[r2SCAN+U] BaSrCuO3 (No. 44): highest vibration at Γ, without the longitudinal shift = 493 cm⁻¹, share of the strongest infrared line in the strength of all = 21 %, strength of the strongest infrared line = 722 km/mol per formula unit, strength per volume of all the infrared lines = 36.89 km/mol per Å³, frequency of the strongest infrared line = 314 cm⁻¹
[r2SCAN] Na8Li(CN2)3(N3)3 (No. 221): volume = 13.0 Å³ per atom
[r2SCAN, intrinsic part, bands filled at 300 K] Ta3Bi13H4 (No. 51): spin Hall conductivity in r2SCAN = 403 ħ/e S/cm, spin Hall conductivity in r2SCAN with the spin along its own flow = 306 ħ/e S/cm
[PBEsol] Mg3Zr4N7 (I4/mmm): density = 5.63 g/cm³, energy above competing phases = 25 meV/atom, states at Fermi level = 0.10 per eV per atom